Formula  Case  Theory  Remark  Result
amorphous HfO₂ film surface with an areal OH density of 6.7/nm²  reaction Hf(NMe2)4 → HfC8H24N4(H)* (in which the surface's O-H bond parts, with what it took from the surface in brackets; Hf(NMe2)4 = tetrakis(dimethylamido)hafnium) at a full inhibitor layer of CF3C2H4SH (bound by CF3C2H4SH + OH* → C3H4SF3* + H2O; 3.3 per nm²), A = 1.19 nm², P = 10 Pa  transition-state theory on HSE06-D3(BJ)//r2SCAN+rVV10  not checked against measurements; from a constrained structure, not a true saddle; one patch of a glass that a learned potential made; the product can fall back, so it assumes a further step that takes 1 s; with estimated vibrations  base-10 logarithm of the per-site net rate in s⁻¹ at 150 °C, assuming no competing reactions -7.6; base-10 logarithm of the per-site net rate in s⁻¹ at 250 °C, assuming no competing reactions -10.1; base-10 logarithm of the per-site net rate in s⁻¹ at 350 °C, assuming no competing reactions -11.8
bare (0001) face of ruthenium  reaction Ru(acac)2(CO)2 → Ru(acac)2(CO)* + CO* (Ru(acac)2(CO)2 = bis(acetylacetonato)dicarbonylruthenium) at a full inhibitor layer of acetylacetone (enol) (bound by Hacac → C5H7O2* + ½ H2; 2.5 per nm²), 1.57 nm² surface unit cell  optB88-vdW//r2SCAN+rVV10  not checked against measurements; other bonds change too  reaction energy with the products still adsorbed, referenced to the separated reactants 0.29 eV
clean TiN(100) surface  reaction RuCpEt(CO)2 → Ru(C5H5)Et(CO)* + CO* (RuCpEt(CO)2 = dicarbonyl(cyclopentadienyl)(ethyl)ruthenium) at a full inhibitor layer of bis(dimethylamino)dimethylsilane (bound by SiMe2(NMe2)2 → SiC4H12N* + C2H6N*; 1.1 per nm²), A = 1.78 nm², P = 10 Pa  transition-state theory on r2SCAN+rVV10  not checked against measurements; from a constrained structure, not a true saddle; its electronic state is in doubt; the product can fall back, so it assumes a further step that takes 1 s; with estimated vibrations  base-10 logarithm of the per-site net rate in s⁻¹ at 150 °C, assuming no competing reactions -19.2; base-10 logarithm of the per-site net rate in s⁻¹ at 250 °C, assuming no competing reactions -18.7; base-10 logarithm of the per-site net rate in s⁻¹ at 350 °C, assuming no competing reactions -18.3
bare (110) face of tungsten  reaction WOCl4 → WOCl3* + Cl* at a full inhibitor layer of (dimethylamino)trimethylsilane (bound by SiMe3(NMe2) → SiC5H14N* + ½ H2; 2.0 per nm²), less one molecule per cell,, 1.48 nm² surface unit cell  r2SCAN+rVV10  not checked against measurements  reaction energy with the products still adsorbed, referenced to the separated reactants -6.69 eV
amorphous SiO₂ film surface with an areal OH density of 4.1/nm²  reaction O-[C3H9Si]* + Al(iBu)3 → O-Al(iBu)2* + [C3H9Si]iBu (Al(iBu)3 = triisobutylaluminium) at a full inhibitor layer of (dimethylamino)trimethylsilane (bound by SiMe3(NMe2) + H* → SiC3H9* + C2H7N; 2.8 per nm²), less one molecule per cell,, 1.45 nm² surface unit cell  r2SCAN+rVV10  not checked against measurements; includes a rearrangement of the surface; one patch of a glass that a learned potential made; the slab has a lower form  reaction energy with the products still adsorbed, referenced to the separated reactants -0.94 eV; reaction energy between isolated reactants and isolated products -1.19 eV
bare (100) face of copper  reaction Hf(NMe2)4 → Hf(NMe2)3* + NMe2* (Hf(NMe2)4 = tetrakis(dimethylamido)hafnium) at a full inhibitor layer of butanethiol (bound by BuSH → C4H9S* + ½ H2; 5.9 per nm²), less one molecule per cell,, 1.01 nm² surface unit cell  optB88-vdW//r2SCAN+rVV10  not checked against measurements; a surface atom is drawn up, over an unknown barrier; from a constrained structure, not a true saddle; its electronic state is in doubt; the reference layer relaxed to a lower form  transition-state level, with the zero of energy at the separated reactants 3.05 eV; activation energy from the adsorbed state 3.99 eV